Simulation summary

1. K2NiF4-type Ba2ZrO4, -3% biaxial strain in the (001) plane: GW (G₀W₀@r2SCAN) calculated smallest direct gap 4.888 eV
2. CdZrPbO5 in P-1: PBEsol lowest optical phonon at the zone centre (negative if imaginary) 56.68 cm⁻¹
3. PdCu2 in P-3m1: r²SCAN density of states within about 0.2 eV of the Fermi level 0.390 states/eV per atom, mean Fermi velocity 7.486 10⁵ m/s
4. CoZnI3Br in P1: rVV10 magnetic moment 0.50 μB/atom
5. TaMo3 in Fm-3m: HSE06 lowest optical phonon at the zone centre (negative if imaginary) 195.1 cm⁻¹
6. LiNi2As2 in Fmmm: PBEsol+DMFT largest lasting moment of a d shell in the paramagnet 0.066 μB, largest instantaneous moment of a d shell 0.992 μB, mass enhancement of the quasiparticles 1.275
7. SrCu2Al9 in P6/mmm: PBEsol (remark: without LO-TO splitting) highest zone-center phonon 433 cm-1
8. Sc2GaN3 in P3m1, on the lattice of In2GaN3: HISS calculated smallest direct gap 3.960 eV
9. AuIn2Pd2Sb in R-3m: PBEsol density 10.56 g/cm³, mean distance to the nearest neighbour 2.739 Å, lattice constant a 4.384 Å, lattice constant c 21.57 Å, mean distance from the Pd site to its first shell of neighbours 2.663 Å
10. MgPd3Pt2 in P-3m1: GAM (remark: without LO-TO splitting) highest zone-center phonon 257 cm-1
11. Sc2TlO4F in C2/m: SevenNet-0 (machine-learned potential) (remark: without LO-TO splitting) highest zone-center phonon 572 cm-1
12. Zn2Ni3Si in R-3m: r2SCAN+rVV10 volume 11.8 Å³/atom